Simulation summary

Task: estimate the PBEsol on HSE06 geometries result for the point defect Pd$_{\mathrm{Si}}$ in zinc blende SiGe (an ordered alloy, charge +1, spin 1/2, about C3v symmetry, nucleus: Si with 4 Ge at 2.39 to 2.41 Å, 6.19 Å from the atom with the most spin, mean of 3 alike) (remark: sensitive to the k-mesh; the isotropic part lacks core polarization).
Answer: isotropic part of the ²⁹Si hyperfine tensor -18.7 MHz and ²⁹Si anisotropic HFCC A$_{aniso}$ (A∥ = A$_{iso}$ + 2A_aniso) -4.12 MHz

Task: estimate the HSE06 result for an In vacancy near the interface of Al2O3 on In-terminated InP(001) (6.5 Å into the InP from interface 1, the upper cation-terminated (001) face of InP against Al2O3, at a site bonded to 4 P, Fermi level at the VBM of InP, against tetragonal In) (remark: one site in one model; the defect moves or rebonds away from this site; not converged with the cell's size; a hybrid's energy for a metal is a doubtful reference; not checked against measurements).
Answer: ΔH$_{f}$ (q = +1) 2.33 eV

Q: What does rev-vdW-DF2 give for cyclo[CCH$_{2}$CH$_{2}$CCHCH$_{2}$CHCH]* + O* → cyclo[CCCH$_{2}$CH$_{2}$CCHCH$_{2}$CH]* + OH* on Ir(100) (remark: this method missed its lab check)?
A: The E$_{a}$ relative to separately adsorbed reactants is 0.92 eV.

Task: estimate the optB88-vdW//rev-vdW-DF2 result for the reaction Co(tmeda)Cl2* → Co(CH3N(CH2)CH2CH2N(CH3)CH3)Cl2* + H* on Co/Si-terminated CoSi(100) precovered with 2.6 N(CH3)2 per nm² (1.56 nm² cell, tmeda: tetramethylethylenediamine) (remark: the same calculation in rev-vdW-DF2 missed its lab check on clean surfaces' barriers; the barrier may be far too high, as the path may not begin at the reactant's lowest pose; any barrier to entering the layer is left out).
Answer: transition-state energy relative to the gas-phase reactant -0.65 eV

Task: estimate the LDA result for antipolar orthorhombic Pbca Hf$_{0.5}$Zr$_{0.5}$O$_{2}$ with a terbium cation fraction of 12.5% and a compensating oxygen-vacancy concentration of 3.12% of O sites (cell and ions relaxed to zero stress, single Hf$_{14}$Zr$_{14}$Tb$_{4}$O$_{62}$ SQS cell) (remark: not checked against measurements).
Answer: energy difference from the polar Pca2_1 phase, E − E(Pca2_1) -0.4 meV per formula unit

Task: estimate the HSE06 ΔSCF on r²SCAN+rVV10 geometries result for a C atom (bonded to H and 2 C; C-C 1.36 to 1.42 Å; one of 2 alike) of intact adsorbed HfCp(NMe2)3 on bare β-Si3N4(0001) (coverage 0.67 per nm²) (remark: not checked against measurements; the surface is metastable, as it has a lower form; partly dissociated, with a bond stretched by over 18%; at best metastable, as a reacted form is lower).
Answer: carbon 1s core-electron binding energy shift (ΔCEBE) relative to C bonded to H, 2 C and Hf in tris(dimethylamino)cyclopentadienyl hafnium vapor -0.06 eV

Q: What does LAK on r²SCAN geometries give for an O atom (bonded to 1 Ga and 2 Zn; 3.72 Å from the defect) at interstitial H (charge -1; as H on metal; nearest metals Ga at 1.5 Å, Zn at 2.1 Å, Ga at 2.7 Å, Zn at 2.9 Å and Ga at 3.1 Å) in non-crystalline Ga-Zn oxide of metal composition Ga:Zn = 1:1 (remark: such values missed their lab check; a learned potential made the glass; usually not the lowest form at this charge)?
A: The ¹⁷O quadrupolar coupling constant C_Q is 4.57 MHz.

Task: estimate the LAK on r²SCAN geometries result for an In atom (neighbours O at 2.09, 2.14, 2.14, 2.17 and 2.26 Å; nearest metal Ga at 3.07 Å; 6.3 Å from the defect) at an O vacancy holding one H (charge 0; as H on metal; the missing O was bonded to 2 In and 2 Ga; nearest metals Ga at 1.8 Å, In at 2.0 Å, In at 2.3 Å, Ga at 2.5 Å and Ga at 3.7 Å) in non-crystalline In-Ga oxide of metal composition In:Ga = 1:2 (remark: not checked against measurements; a learned potential made the glass; it may ionize in a larger cell; the isotropic part lacks core polarization; this form is never the stable one in HSE06).
Answer: ¹¹⁵In hyperfine tensor average (A$_{xx}$ + A$_{yy}$ + A$_{zz}$)/3 43.6 MHz, ¹¹⁵In hyperfine coupling tensor principal component (smallest in magnitude) 42.7 MHz, ¹¹⁵In hyperfine coupling tensor principal component (intermediate in magnitude) 43.3 MHz and largest-magnitude eigenvalue of the In-115 hyperfine matrix 44.9 MHz